TiSnS<sub>4</sub> [#164], substitutional aluminum impurity at the titanium site, 12.5% Al doping by HSE06+D3(BJ) -> computed largest energy gap near the Fermi level 0.601 eV, computed energy gap between occupied and unoccupied states 0.000 eV